DFT results

[revPBE] cubic indium phosphide [F-43m, No. 216]: me* = 0.04 m_0; vs experimental value: electron mass = 0.077 m_e (at Γ)
[DFT-PBEsol] BiNbO4 [Cmmm]: me* = 0.52 m_0
[DFT-PBE] ZnTlY3P4 [P-43m, No. 215]: me* = 0.68 m_0
[r²SCAN+D3(BJ)] HgCdSSe [P3m1, No. 156] (remark: doubtful: the gap is so narrow that the bands may be inverted): me* = 0.04 m_0
[DFT-PBE] Zr3HfO8 [I-42m, No. 121], under an applied pressure of 12 GPa: me* = 0.76 m_0
[DFT (LDA)] CuNaS [P4/nmm, No. 129], +2% equibiaxial strain in (001): me* = 0.11 m_0
[GFN1-xTB (tight binding)] 2H-tungsten disulfide [P6_3/mmc, No. 194] (remark: doubtful: it relaxed to a cell whose proportions differ from the given one's by over 8%): me* = 0.86 m_0
[r²SCAN+D3(BJ)] Al5P2As3 [Imm2, No. 44], with the lattice vectors of Ga5P2As3 (remark: doubtful): me* = 0.33 m_0
[GFN1-xTB (tight binding)] MoW3Se8 [Pmm2, No. 25], +3% (010) biaxial strain, out-of-plane dimension fixed: me* = 0.85 m_0
[DFT (LDA)] Sn2Ni2ZrHf [R3m, No. 160]: me* = 0.51 m_0
[PBEsol+D3(BJ)] CuLiO [I4/mmm, No. 139], shear strain of +2.25% between the [110] and [001] directions: me* = 0.57 m_0
[GLLB-SC] WMoSe4 [P-6m2], -1.2% biaxial strain in the (0001) plane: me* = 0.47 m_0
[DFT (LDA)] GaB3N2As2 [Pmm2, No. 25] (remark: doubtful: the gap is so narrow that the bands may be inverted): me* = 0.50 m_0
[PBE+D3(BJ)] LuCsC2O6 [C2/c, No. 15]: me* = 1.06 m_0
[r²SCAN+rVV10] W2Mo2SSe7 [Pm], +4.5% biaxial strain in the (001) plane, other dimensions held: me* = 0.52 m_0
[r²SCAN+D3(BJ)-ATM] calcium chloride (CaCl2) [R-3m, No. 166]: me* = 0.91 m_0
[DFT (r2SCAN)] In4Se3S, two-dimensional crystal: me* = 0.21 m_0
[rVV10] InBi2SbSe6 [R3m, No. 160]: me* = 0.21 m_0
[revTPSS] ZrHfGe2O8 [I-4, No. 82]: me* = 0.76 m_0
[PW91] NbTaNa2O6 [R3, No. 146]: me* = 0.64 m_0
[DFT-PBE] ScGaN2 [Pna21]: me* = 0.60 m_0
[DFT (LDA)] cubic perovskite potassium cadmium fluoride, under an applied pressure of 6 GPa: me* = 0.45 m_0
[revPBE] Cs2FBr [P4/mmm, No. 123]: me* = 0.40 m_0
[DFT (r2SCAN)] Mg4As2O9 [P-3, No. 147], ordered P-3 structure with 67% unlike-atom pairs: me* = 0.39 m_0
[optB88-vdW] Cd3SSeTe [Imm2, No. 44]: me* = 0.06 m_0
[DFT (LDA)] Ge2SSe [Pmn21], +0.8% biaxial strain in the (010) plane (remark: doubtful): me* = 0.27 m_0
[DFT (r2SCAN)] Ga3ScO6 [R32]: me* = 0.31 m_0
[MS2] silver hexafluorosilicate (Ag2SiF6) [Fm-3m, No. 225]: me* = 0.49 m_0
[DFT (r2SCAN)] NaTcO4 [I41/a], at 3 GPa: me* = 2.59 m_0
[DFT-PBEsol] lithium strontium orthosilicate (Li2SrSiO4) [P3_121, No. 152]: me* = 0.60 m_0
[SCAN] ZnCd3SeTe3 [R3m, No. 160], under an applied pressure of 1 GPa: me* = 0.08 m_0
[DFT-PBEsol] ZrHfPb2O6 [P4/mmm, No. 123] (remark: doubtful: the result may have an error that comes from the set-up or the analysis): me* = 0.26 m_0